DFT results

r²SCAN+U run on MnCO3 in P2/c, at 300 K finished: cubic force at classical thermal amplitudes (% of harmonic) = 13, 100 × τ_4ph⁻¹/τ_total⁻¹ for heat-carrying modes = 22, coherences' conductivity κC as a percentage of total lattice thermal conductivity = 10